DFT results

## pristine rhodium (111) substrate, surface Rh atom (bonded to 2 H and 9 Rh; 0.2 Å above the adsorbate-free surface's top heavy atom) beside intact adsorbed H2, surface coverage 1.01 nm⁻²
RPBE ΔSCF on r2SCAN+rVV10 geometries results
remark: partly dissociated, with a bond stretched by over 18%; at best metastable, as a reacted form is lower
BE(Rh 3d5/2) relative to the Fermi edge with single-line experimental calibration: 307.36 eV
ΔBE(Rh 3d5/2) vs. the substrate peak: 0.14 eV